{"compound": "short-circuited Ru(0001)/Hf₀.₅Zr₀.₅O₂(111)/Ru(0001) capacitor with a polar Pca2_1 film", "system": "6 cation planes thick, ordered alloy, hcp Ru strained to fit the film, abrupt single-domain model, polarization counted from cubic fluorite, with 1/2 F added for each outermost cation at its top interface", "method": "PBEsol on r2SCAN+rVV10 geometries", "remark": "not checked against measurements", "ferroelectric modulation of the two-interface mean electron barrier (P↑ minus P↓) [eV]": 0.07, "energy difference between polarization states (up minus down) [J/m2]": -0.34}